Calculated properties

formula & system & theory & remark & result \\
\hline
(001)-(2×1) surface of Si, clean away from the reaction site & reaction AsH* → As* + H* (decomposition of an adsorbed fragment; the group's H moves to a surface Si atom that is two bonds from its site) bridging the two atoms of one dimer (Si and Si), in-plane supercell area 2.36 nm² & r2SCAN+rVV10 & - & ν$_i$(TS), lower bound 661 cm^-1 \\
amorphous ternary oxide containing gallium and zinc in a mole ratio of 1 to 5 & O atom (bonded to 1 Ga and 3 Zn; 3.14 Å from the defect) at an O vacancy holding two H (charge +2; as one H on metal and a hydroxyl; the missing O was bonded to 4 Zn; nearest metals Zn at 1.9 Å, Zn at 1.9 Å, Zn at 2.3 Å, Zn at 2.9 Å and Zn at 3.1 Å) & r2SCAN meta-GGA & such values missed their lab check; a learned potential made the glass & ¹⁷O quadrupolar coupling constant C_Q -3.46 MHz; quadrupolar asymmetry parameter η$_Q$ 0.80 \\
gaseous GaCl2(hfac) & name: dichloro(hexafluoroacetylacetonato)gallium & G0W0@ωB97X-D3(BJ)//ωB97X-D3(BJ) & not checked against measurements & binding energy of occupied level 8, counted from the highest, with levels of like energy grouped 14.8 eV; binding energy of occupied level 9, counted from the highest, with levels of like energy grouped 15.3 eV; binding energy of occupied level 10, counted from the highest, with levels of like energy grouped 15.8 eV; binding energy of occupied level 11, counted from the highest, with levels of like energy grouped 16.1 eV; binding energy of occupied level 12, counted from the highest, with levels of like energy grouped 16.7 eV; binding energy of occupied level 13, counted from the highest, with levels of like energy grouped 17.0 eV \\
single Ge adatom on diamond(111) with one H on each top C atom & - & HSE06+D3(BJ)//r2SCAN+rVV10 & not checked against measurements & energy change on adsorbing an isolated atom on the surface (negative if bound) -0.528 eV \\